According to hybrid DFT (HSE06), Na substituting for Cd in CdIn2O4 (I41/amd) (1 in 4) (remark: doubtful: it includes the strain energy of another functional's geometry) has a ΔE_sub of 1.7 eV.
At the r2SCAN+rVV10 level, Zn-site Zr (ZrZn) in stannite-type Cu2ZnGeTe4 (1 in every 4 substituted) shows a ΔE_sub of 0.1 eV.
At the PET-OMat-S (machine-learned potential) level, Zr-site Y (YZr) in tetragonal Zr2Pd9Cu (P4/mmm) (1 in every 4 substituted) shows a ΔE_sub of 0.1 eV.
At the DFT-PBEsol level, Fe-site Ni (NiFe) in tetragonal FeMnAl2 (P4/mmm) (1 in every 8 substituted) shows a ΔE_sub of -0.7 eV.
According to rSCAN, Zr substituting for Ga in α-AgGaO2 (R-3m) (1 in 7) (remark: doubtful: it includes the strain energy of another functional's geometry) has a ΔE_sub of -2.9 eV.
According to r2SCAN+rVV10, Si-site Zn (ZnSi) in CsCl-type cobalt monosilicide (Pm-3m) (1 in every 16 substituted) (remark: doubtful) has a ΔE_sub of -0.6 eV.
According to PET-MAD-S 1.6 (machine-learned potential), Ag-site Cd (CdAg) (site 1 of 3) in monoclinic SrMg2Ag9 (C2/m) (1 in every 27 substituted) has a ΔE_sub of -0.2 eV.
According to DFT (r2SCAN), O-site C (CO) in trigonal Ag5Pb2O6 (P-31m) (1 in every 12 substituted) has a ΔE_sub of 5.0 eV.
At the DFT (r2SCAN) level, Se-site Br (BrSe) in tetragonal Hg2SeTe (P-4m2) (1 in every 8 substituted) shows a ΔE_sub of -0.2 eV.
At the PET-OMat-S (machine-learned potential) level, Cu substituting for Au in Au12Ge (Im-3) (1 in 24) shows a ΔE_sub of 0.0 eV.
According to MS-B86bl, Ca substituting for Mg in wolframite-type MgMoO4 (P2/c) (1 in 4) (remark: doubtful: it includes the strain energy of another functional's geometry) has a ΔE_sub of -0.7 eV.
At the DFT-PBEsol level, P-site Ge (GeP) in trigonal Al4N3P (P3m1) (1 in every 4 substituted) shows a ΔE_sub of 1.2 eV.